Task: estimate the r²SCAN result for Sr2LaO3 (space group I4/mmm).
Answer: volume 17.1 A^3/atom

Q: What does r²SCAN+U give for rhombohedral Sr$_3$ZnCoO$_6$ (space group No. 167)?
A: The theoretical E$_g$ is 1.66 eV.